Calculated properties

compound & space group & case & theory & minimum optical phonon frequency ω_min at the Γ point (imaginary modes negative) [cm⁻¹] \\
\hline
ZrNbWPd & Immm, no. 71 & - & DFT-r2SCAN & 55.77 \\
CaIrRuSi₂ & I4̄m2, no. 119 & in the unit cell of CaIrRuGe₂ & DFT-HSE06 & 148.2 \\